Simulation summary

DFT (r2SCAN) predicts that Al₂Hf₄SiGe₃ [Cm, no. 8] has a mean distance from Si to its 9 nearest neighbours of 2.696 Å and a mean distance from Ge to its 9 nearest neighbours of 2.721 Å.
DFT (r2SCAN) predicts that Ta₄Zr₄SiGe₃ [Amm2, no. 38] has a mean distance from Si to its 9 nearest neighbours of 2.781 Å.
DFT (r2SCAN) gives Hf₄Si₃Ge [Pm, no. 6] a mean distance from Si to its 9 nearest neighbours of 2.694 Å and a mean distance from Ge to its 9 nearest neighbours of 2.726 Å.
DFT (r2SCAN) gives Zr4Si3Ge [Pm] a mean distance from Si to its 9 nearest neighbours of 2.729 Å and a mean distance from Ge to its 9 nearest neighbours of 2.758 Å.